crystal; space group; system; functional; remark; relative energy of the island with A-type edges with respect to the one with B-type edges [meV]; energy of the A-step island relative to the B-step island, per interatomic spacing along the perimeter [meV]
Rh; Fm-3m, #225; 15-atom triangular rhodium adislands on the (111) face, unreconstructed, one layer high on the crystal's own sites, 6×6 cell, one bounded by A steps (square microfacets) and one by B steps (triangular microfacets); RPBE on rescaled PBEsol geometries; "not checked against measurements; includes the corners and the periodic images"; 639; 38.9